Compound; Space group; Case; Functional; Remark; Result
InAuHf; P6̄m2; Al_In, 1 in 12; TM; doubtful; near-Fermi-level density of states (DOS, window half-width ≈ 0.4 eV) 0.490 states/eV per atom
Cu2In; Cmcm; -; PBEsol; -; atomic volume 14.7 Å3/atom
PtRu₅; P6̄2m; V_Ru⁰ (next to 3 Pt and 9 Ru), 36-atom cell; r²SCAN+SOC; -; near-Fermi-level density of states (DOS, window half-width ≈ 0.4 eV) 0.923 states/eV per atom
AlPt₅(010) surface; Cmmm; 5.8 Å film; MEAM (force field); -; surface energy 2.33 J/m2
CaYSe2; P4/mmm; Pb substituting for Ca, 1 in 8; HSE12s; -; near-Fermi-level density of states (DOS, window half-width ≈ 0.4 eV) 0.275 states/eV per atom
TlMnSbI6; P312; (11-20) surface, 7.5 Å film; r²SCAN; -; electron affinity χ 3.94 eV
Hf₅Sc₃N₈; R3̄m; V_Hf⁰ (site 2 of 3), 32-atom cell; PBEsol; -; near-Fermi-level density of states (DOS, window half-width ≈ 0.4 eV) 0.199 states/eV per atom
AlGa₂N₃; Pm; In_Al (site 2 of 2), 1 in 8; MACE-MPA-0 (machine-learned potential); -; substitution energy 3.30 eV
ScSe2; P-1; sheet, 1 layer; rVV10; -; electron effective mass m* 0.94 mₑ
Al₂AgMn(110) surface; P4/mmm; 7.9 Å film; LDA; -; vacuum work function 4.58 eV
AlZnMg₆; C2/m; -; SCAN; -; near-Fermi-level density of states (DOS, window half-width ≈ 0.4 eV) 0.374 states/eV per atom
MgHN; Ama2; -; r²SCAN; -; calculated bandgap energy 3.17 eV
Al₂MgB₆(101̄0) surface; P6/mmm; 13.6 Å film; SevenNet-l3i5 (machine-learned potential); -; surface energy 2.31 J/m2
Sn2S3Te; Pm; -; r²SCAN+D3(BJ); -; "cell parameter a 6.533 Å; unit cell dimension b 3.753 Å; lattice parameter c 12.57 Å"
ThFe2Ge2; I4/mmm; -; PBEsol; -; near-Fermi-level density of states (DOS, window half-width ≈ 0.2 eV) 0.689 states/eV per atom
NiCo₃Fe; R3m; Mn_Fe, 1 in 7; r²SCAN; -; "near-Fermi-level density of states (DOS, window half-width ≈ 0.4 eV) 0.807 states/eV per atom; spin polarization near the Fermi level -67.95 %; total spin magnetic moment of the cell 63.96 μB; maximum spin magnetic moment on a single atom 3.422 μB"
scandium(III) bromide (ScBr₃); R3̄; isolated sheet, 2 layers; r²SCAN+D3(BJ); -; valence band maximum below the vacuum level 7.58 eV
Mo₃V₃Si₂; R32; Al_Si, 1 in 8; BEEF-vdW; -; substitution energy 0.90 eV
Ge8SiC; Imm2; Sb substituting for Si, 1 in 5; r²SCAN; -; "cell parameter a 3.866 Å; unit cell dimension b 3.864 Å; lattice parameter c 27.39 Å; mean distance between the dopant and its 4 nearest neighbours 2.605 Å; ΔV/V (per-atom volumes) 1.674 %"
AuIr₃Y₄; P4/mmm; Ta_Y (13-fold site), 12.5% Ta; HSE06; -; near-Fermi-level density of states (DOS, window half-width ≈ 0.4 eV) 0.465 states/eV per atom
InIr₂Nb₂; P4/mbm; -; r²SCAN; -; calculated bandgap energy 0.00 eV
CuPd₃(0001) surface; P6₃/mmc; 11.1 Å film; PBEsol; -; vacuum work function 5.26 eV
Al₃InAsSb₃; Pm; -; r²SCAN; -; "cell parameter a 7.522 Å; unit cell dimension b 4.340 Å; lattice parameter c 7.547 Å"
pyrite-type SiN₂; -; -; rSCAN; -; "E_onset (α = 10 μm⁻¹) 6.687 eV; spectral reflectance at 589 nm 15.30 %; refractive index at a wavelength of 589 nm 2.285; extinction coefficient at 589 nm 0.000; refractive index at a wavelength of 193 nm 2.869; extinction coefficient at 193 nm 0.008"